Calculated properties

| crystal | space group | system | functional | remark | result |
|---|---|---|---|---|---|
| vanadium cobalt nickel silicide VCoNiSi3 | R3m | uniaxial strain ε = +2.25% along [1-100] | TASK | - | threshold energy for strong absorption (10 per micrometer) 1.312 eV; reflectance (589 nm) 48.20 %; 589 nm refractive index 4.434; k (589 nm) 2.170; 193 nm refractive index 1.983; k (193 nm) 2.448 |
| Hf4Se7Te | P3m1 | -3% biaxial strain in the (0001) plane | HSE06+D3(BJ) | - | calculated energy band gap 0.0 eV |
| ordered Zr0.75Ti0.25CoGe | Pm | ε = +2.4% along [100], all other strain components zero | PBEsol+DMFT | - | maximum dynamically screened moment of a d shell in the paramagnetic state 0.226 Bohr magnetons; largest instantaneous d-shell magnetic moment 1.619 Bohr magnetons; quasiparticle mass enhancement factor m*/mb 1.307 |
| Ti5Pt intermetallic | Cmmm | - | r2SCAN | - | atomic volume 16 A^3/atom |
| cubic perovskite TlNiF3 | Pm-3m | +2% biaxial strain in the (110) plane, other dimensions held | PBEsol | - | strain-induced change in total energy 6.436 meV per atom; avg. in-plane stress (+ = tension) 3.686 GPa |
| HfSiC2 | P63mc | - | SCAN | - | electron band mass 0.35 m_e |
| Ga2AlBP3Sb | P3m1 | biaxially strained by +0.75% in the (0001) plane | r²SCAN-L | - | N(E) within ~0.2 eV of EF 0.117 states/eV per atom |
| RuCuAl4 intermetallic | C2/m | - | PBEsol+DMFT | - | maximum dynamically screened moment of a d shell in the paramagnetic state 0.040 Bohr magnetons; largest instantaneous d-shell magnetic moment 1.385 Bohr magnetons; quasiparticle mass enhancement factor m*/mb 1.067 |
| MgNi2 | Pnma | on the lattice of MgPd2 | HSE06 | - | calculated energy band gap 0.0 eV |
| V3In intermetallic | P4/mmm | - | PBEsol | - | N(E) within ~0.2 eV of EF 0.659 states/eV per atom; ⟨vF⟩ 2.725 10⁵ m/s; modulus of rigidity (Hill average) 76.10 GPa; E_Hill 196.3 GPa; elastic stiffness c11 265.7 GPa; elastic stiffness c12 101.1 GPa |
| calcium lutetium palladium phosphide Ca2LuPd7P3 | I-4m2 | - | HSE06 | - | atomic volume 17 A^3/atom |
| ScAu6Zn intermetallic | P4/mmm | - | HSE06 | - | min. optical phonon freq. at Γ (imag. as negative) 47.20 cm-1 |
| Rb2KI3Br6 | C2/m | - | HSE06 | - | calculated energy band gap 2.9 eV |
| BaSrCaFeO6 | F-43m | - | PET-OMat-S (machine-learned potential) | - | atomic volume 14 A^3/atom |
| KBiSeTe | R3m | - | PBEsol | doubtful | directionally averaged hole effective mass (harmonic mean) 1.576 m_e |
| Ga2ScAl3N4P2 | Cm | -1% biaxial strain in the (001) plane | N12 | - | strain-induced change in total energy 1.988 meV per atom; avg. in-plane stress (+ = tension) -2.212 GPa |
| WTi2Al3 intermetallic | Amm2 | - | LDA+SOC | - | N(E) within ~0.2 eV of EF 0.728 states/eV per atom |
| P4SO6 | P21/c | pressurized to 3 GPa | LDA | - | calculated energy band gap 2.6 eV |
| Zn2OCl2 | Fddd | uniaxial strain ε = +1.5% along [001] | r²SCAN0 | - | calculated minimum direct band gap 5.029 eV |
| iron cobalt arsenide Fe4CoAs4 | I4/m | - | r2SCAN | - | ρ 8.026 g/cm3; ⟨dNN⟩ 2.275 Å; cell length a 8.366 Å; unit cell dimension c 3.441 Å; mean As-site bond distance (CN = 6) 2.366 Å |
| Ru3Rh4Co | Amm2 | - | r2SCAN | - | atomic volume 13 A^3/atom |
| tetragonal LaOF | - | - | HSE06 | - | calculated minimum direct band gap 6.497 eV |
| Co5Cu4 intermetallic | I4/mmm | - | PET-OMat-S (machine-learned potential) | - | compression modulus 174 GPa |
| MgGeN2 | R-3m | - | SevenNet-0 (machine-learned potential) | without LO-TO splitting | highest-frequency Γ mode without LO–TO splitting 657 cm-1 |